Simulation summary

formula & case & theory & remark & interlayer sliding energy measured from the AbC AbC registry [meV per unit cell] & interlayer spacing d (between the facing atomic planes) [Å] & Δφ (electrostatic potential in vacuum, above minus below) [mV] \\
\hline
ZrSSe (S-Zr-Se from the bottom) on ZrSe₂ at an upper-layer sliding of 1/6 of the long cell diagonal from AbC CaB stacking & sites lettered from the bottom, anions in capitals, strained to a common lattice, AbC AbC is at 1/3 & r2SCAN+rVV10 & not checked against measurements & 50.55 & 3.390 & -79.1 \\